Calculated properties

RPBE gives Cl at the Σ7 (321)[-111] symmetric tilt grain boundary in fcc Cu (1.05 solute atoms per nm²) (remark: the same calculation in r2SCAN missed its lab check) a minimum segregation energy over all sites, relative to the most stable bulk Cu site (negative if bound) of -0.85 eV.